Simulation summary

## YCa₂CP [P4/mmm]
r²SCAN results
average volume per atom: 22.3 A^3/atom

## LuAlLa₂O₆ [Pm], (001) in-plane biaxial strain of +0.8%
PBE results
remark: doubtful
hole effective mass (harmonic mean over directions): 3.140 m_0